Simulation summary

| compound | space group | system | theory | result |
|---|---|---|---|---|
| O6 Sn1 Sr2 Ti1 | No. 87 | (100) plane strained biaxially by -4.5% | optB88-vdW | energy relative to the unstrained cell 58.13 meV/atom; mean in-plane stress, positive in tension -17.20 GPa |
| c-BAs | - | strained +2.25% in shear between [110] and [001] | CHGNet 0.3.0 (machine-learned potential) | energy relative to the unstrained cell 0.855 meV/atom; shear stress 0.948 GPa |
| Mg3 O5 Zn2 | No. 166 | +3% [0001] uniaxial strain | SevenNet-l3i5 (machine-learned potential) | energy relative to the unstrained cell 6.636 meV/atom; uniaxial stress, positive in tension 7.348 GPa |
| Ba2ScNbO6 | P4/mmm | -3% biaxial strain in the (001) plane | PET-OMat-S (machine-learned potential) | energy relative to the unstrained cell 27.08 meV/atom; mean in-plane stress, positive in tension -10.56 GPa |